With DFT-r2SCAN, we obtain for tetragonal ordered YMg₀.₇₅Zn₀.₂₅ [P4/mmm] a volume of 26.4 Å³/atom.
Calculations on baddeleyite-type NbON [P2₁/c] with a calculation of effective masses (r2SCAN on HSE06's structure, without spin-orbit coupling) yield a density-of-states mass of the electrons of 1.32 mₑ, a density-of-states mass of the holes of 2.98 mₑ, a mean hole mass of 1.44 mₑ, an electrons' least distance to the next band, among the states near their edge of 0.32 eV, an electron mass in the lightest direction of 1.09 mₑ and an electron mass in the heaviest direction of 1.73 mₑ.
Calculations on orthorhombic Ta₈BaO₁₄ [Pbam] with r2SCAN's bands fitted to HSE06's (with spin-orbit coupling) yield a band gap of the bands used, in HSE06 with spin-orbit coupling of 0.99 eV.
With DFT-r2SCAN, we obtain for orthorhombic La₂Sr₂O₅ [Cmcm] a net moment of 0.00 μB/atom.
With a fit to the RPA's screening (on r2SCAN's bands), we obtain for tetragonal ordered Mg₀.₂₅Cd₀.₅Zn₀.₂₅Se [I4̄] an inverse range of the screening of 1.18 Å⁻¹.
With DFT-r2SCAN, we obtain for monoclinic Sc₄SiTe₃ [P2/c] a shear modulus of 41 GPa and a Young's modulus of 101 GPa.
Calculations on rhombohedral Ba₄OF₃ [R3̄m] with DFT-r2SCAN yield a volume of 22.1 Å³/atom.
Calculations on rhombohedral Ga₇Li₂ [R3m] (temperature: 300) with DFT-r2SCAN yield a lattice thermal conductivity along c at 300 K by the Boltzmann equation in r2SCAN of 1.29 W/(m K).